Formula & Space group & Case & Method & Remark & Result \\
\hline
low-cristobalite SiO2 (101) facet terminated by single silanols at 4.9/nm² & - & surface O atom (bonded to H and Si, and to La of the adsorbate; level with the adsorbate-free surface's top heavy atom) beside the adsorbed product of the step O-La(C5H5)2* + O3 → O-La(C5H5)(C5H5O3)* (earlier: LaCp3 binds at O-H and loses Cp as CpH), areal coverage of 0.61 per square nanometer & PBEsol ΔSCF on r²SCAN+rVV10 geometries & its lab check passed, but had no case like this; the product may have lower forms & O 1s BE (vs. E_vac of the adsorbate-free surface, one-point calibration to experiment) 539.02 eV; binding energy offset of the oxygen 1s photoemission peak from the substrate's own peak 1.08 eV \\
tetragonal IrO2 & #136 & S_i, host O forced off its site and replaced there by S, exposed to 1 bar H2S + 1 bar H2, compound formation suppressed & r²SCAN+rVV10 on rescaled r²SCAN geometries & not checked against measurements & log10 of the sulfur solubility (atoms per host atom) at 100 °C -61.3; log10 of the sulfur solubility (atoms per host atom) at 400 °C -35.4; log10 of the sulfur solubility (atoms per host atom) at 800 °C -23.2 \\
amorphous In-Ga-Zn-O (In:Ga:Zn = 2:1:3) & - & Ga atom (bonded to 4 O; 3.21 Å from the defect) at an O vacancy (charge 0; the missing O was bonded to 3 In; nearest metals In at 1.9 Å, In at 2.0 Å, In at 2.6 Å, Ga at 2.7 Å and Ga at 3.2 Å) & HSE06 on r²SCAN geometries & such values missed their lab check; a learned potential made the glass & ⁷¹Ga NMR quadrupolar coupling parameter C_Q -22.8 MHz \\
β-Ga2O3 & #12 & Zn_Ga-Zn_Ga, charge -1, spin 1/2, on the Ga site with 4 O at a mean 1.84 Å and the Ga site with 4 O at a mean 1.84 Å, about Cs symmetry, nucleus: Ga with 6 O at 1.89 to 2.11 Å, 3.54 Å from the atom with the most spin & HSE & - & nuclear quadrupole coupling constant (NQCC) of gallium-69 -18.6 MHz; EFG asymmetry parameter η 0.39; N↑ − N↓ in the atom's Voronoi cell -0.001 electrons \\
polar Pca2_1 HfO2(001) slab between the (110) faces of two tungsten electrodes shorted together & - & 8 cation planes thick, bcc W strained to fit the film, abrupt single-domain model, polarization counted from cubic fluorite, with 1 O removed for each outermost cation at its top interface, polarized toward the top interface & r²SCAN+rVV10 & not checked against measurements & out-of-plane zero-field polarization of the structure at the film center, relative to cubic fluorite 46.1 μC/cm2; displacement field D in the middle of the film 43.7 μC/cm2; mid-film strain along the film normal, referenced to bulk with identical in-plane lattice constants 0.3 %; average out-of-plane polar off-centering of cations relative to anions in the bulk 0.29 Å \\
a-In-Ga-O (cation ratio In:Ga = 2:1) & - & O atom (bonded to 3 In and 1 Ga at 1.86 to 2.32 Å), pristine structure from quench run 8 & r²SCAN with semicore states & such values missed their lab check; a learned potential made the glass & C_Q(¹⁷O) -3.51 MHz \\
post-reactive complex in the gas-phase reaction of Rh(NH2)F5 with NH3 to give Rh(NH2)2F4 and HF & - & multiplicity = 2 & PBE0-D3(BJ)//ωB97X-D3(BJ) & not checked against measurements; spin-contaminated & ΔH_298 with respect to the isolated reactants -183.5 kJ/mol \\
loss of one H atom from adsorbed CH2OH to the Al/Ru-terminated RuAl(110) surface, leaving CHOH* and H* & - & - & harmonic transition-state theory on RPBE//rev-vdW-DF2 & - & base-10 logarithm of the forward reaction rate constant in s⁻¹ at 200 °C 12.8; base-10 logarithm of the forward reaction rate constant in s⁻¹ at 300 °C 12.8; base-10 logarithm of the forward reaction rate constant in s⁻¹ at 400 °C 12.9; log10 of the reverse rate constant in s⁻¹ at 300 °C, per site at unit coverages 7.1 \\
interface model of monoclinic HfO2(001) on a-SiO2 & - & O atom (bonded to 4 Hf at 2.08 to 2.42 Å; 2.1 Å from the defect's centre; 5.3 Å into the monoclinic HfO2 from the interface) at an O vacancy (charge +2; 5.9 Å into the monoclinic HfO2 from the interface) in a stack & r²SCAN ΔSCF on HSE06 geometries & atoms' shifts narrowly missed their lab check; one small model of the interface & E_B(O 1s, with defect) − E_B(O 1s, same atom without defect) 0.88 eV \\
a-In-Ga-O (cation ratio In:Ga = 1:2) & - & Ga atom (with a share of the trapped electrons; neighbours O at 1.87, 1.95 and 1.97 Å; nearest metal Ga at 2.42 Å; 1.6 Å from the defect) at an O vacancy (charge 0; the missing O was bonded to 3 Ga; nearest metals Ga at 1.4 Å, Ga at 1.6 Å, Ga at 2.3 Å, In at 3.2 Å and In at 3.7 Å) & LAK on r²SCAN geometries & such values missed their lab check; a learned potential made the glass; includes a lasting rearrangement of the glass & ⁷¹Ga NMR quadrupolar coupling parameter C_Q -23.0 MHz; EFG asymmetry parameter η 0.79 \\
zircon-type ZrSiO4 & - & F_i, growth conditions chosen to minimise the dopant's formation energy, F chemical potential -2.75 eV referenced to the element & r²SCAN with HSE06 band edges & a lower state may be missing; not checked against measurements & formation energy at the VBM for charge state 0 4.10 eV; formation energy at the VBM for charge state -1 5.84 eV; formation energy with the Fermi level at midgap 2.62 eV \\
AlClI3 adsorbed on Al/Cu-terminated θ-CuAl2(101) & - & - & rev-vdW-DF2 & this method missed its lab check; some starts fell apart, so it may be short-lived & formation energy relative to Al(s), HCl(g), HI(g) and H2(g) -5.57 eV \\
silicon dangling bond back-bonded to three oxygen atoms near the interface of SiO2 with Si(001) & - & 3.1 Å into the amorphous SiO2 from interface 1, total charge 0, reaction: Si-Cl + H2O → Si-OH + HCl & r²SCAN+rVV10 & one path at one site in one model; the reactants have a lower arrangement; not checked against measurements & IS energy vs. isolated neutral passivated site + H2O(g) 0.04 eV \\
the reaction CH3CH2OH* → CH3CHOH* + H* on Ru(0001) precovered with 1.3 hfac per nm² & - & 1.59 nm² cell, hfac: hexafluoroacetylacetonate & harmonic transition-state theory on RPBE//rev-vdW-DF2 & any barrier to entering the layer is left out & log10 of the reactive sticking coefficient at 300 °C, neglecting site blocking by the layer -10.0 \\
pristine AlN(10-10) & - & ordered monolayer of the thiol C2H6S (R-SH → RS* + H*, R = ethyl, H* on a surface anion) & rev-vdW-DF2 & not checked against measurements; a small difference, which magnifies errors & ΔE per added molecule (2.59 → 3.24 molecules/nm², ΔE < 0 favorable) -3.2 eV; ΔE per added molecule (3.24 → 4.32 molecules/nm², ΔE < 0 favorable) -2.8 eV \\
clean germanium (111) surface with a 2×2 array of adatoms & - & reaction Ga(CH3)3(g) → Ga(CH3)2* + CH3* (dissociative adsorption; Ga(CH3)2 goes to the Ge rest atom and CH3 to the Ge adatom) at an adatom and the nearest rest atom (bare Ge and bare Ge), 1.66 nm² surface cell & r²SCAN+rVV10 & - & formed Ga-Ge bond length in the final state (FS) 2.44 Å; formed C-Ge bond length in the final state (FS) 1.98 Å \\